compound & symmetry & system & theory & remark & result & measured \\
\hline
ScGaAl & Pnma & (010)-oriented surface, 8.1 Å thick layer & LDA & - & density of states within about 0.2 eV of the Fermi level 0.686 states/eV per atom & - \\
ε-FeSi-type NiSi & - & substitutional Sn impurity at the Ni site, on 1 of 16 sublattice sites & r²SCAN & - & lattice constant a 4.612 Å; mean distance from the doped site to its 7 nearest neighbours 2.727 Å; change in volume per atom 8.076 % & - \\
W3Al8 & C2/m & - & PBEsol & - & volume 14.9 Å³ per atom & - \\
palmierite-type Sr3V2O8 & - & substitutional Nb impurity at the vanadium site, on 1 of 4 sublattice sites & HSE06 & - & theoretical widest gap near the Fermi level 5.314 eV; theoretical gap between filled and empty levels 5.314 eV & undoped Sr3V2O8 (rhombohedral, R-3m): optical gap 3.85 eV (fundamental absorption boundary, optical absorption) \\
Zr2IrCo & Cmcm & - & rVV10 & - & density of states within about 0.4 eV of the Fermi level 0.616 states/eV per atom & - \\
TiRhPtAu & I-4m2 & (100)-oriented surface, 11.9 Å thick layer & PET-MAD-S 1.6 (machine-learned potential) & - & surface energy 2.13 J/m² & - \\
LaCu2Ga3 & P6/mmm & Sn substituting for Ga, 1 in 18 & PBEsol & - & density of states within about 0.4 eV of the Fermi level 0.337 states/eV per atom & - \\
AgSb3 & R-3m & (10-10)-oriented surface, 12.1 Å thick layer & r2SCAN+D3(BJ) & - & density of states within about 0.2 eV of the Fermi level 0.316 states/eV per atom & - \\
Ba2SrNBi & P4/mmm & - & r²SCAN & - & volume 32.3 Å³ per atom & - \\
UNI & - & two-dimensional structure & r²SCAN & doubtful & density of states within about 0.4 eV of the Fermi level 0.677 states/eV per atom; spin polarisation near the Fermi level 99.88 % & - \\
ZrFe2OsB2 & Cmmm & - & MACE-MPA-0 (machine-learned potential) & doubtful: the cell and its end members may not have kept one structure & energy of mixing from ZrFe3B2 and ZrOs3B2 in the P6/mmm structure -18.02 meV/atom & - \\
α-FeSi2 & - & substitutional Re impurity at the Fe site, on 1 of 8 sublattice sites & PBEsol & - & substitution energy 1.20 eV & - \\